Computed values

According to PBEsol, cubic Ag (Im3̄m) (remark: doubtful) has an electronic density of states near the Fermi level (within about 0.2 eV) of 0.279 states/eV per atom.